First-principles data

When a vacant Ag lattice site at the 1/2⟨110⟩ pure edge dislocation in Ag (space group Fm3̄m) (1/2⟨110⟩(111) slip system, dislocation line along ⟨112⟩, one defect every 9.9 Å along the dislocation) is calculated with PBEsol, the distance of the lowest-energy site from the dislocation core centre is 5.5 Å.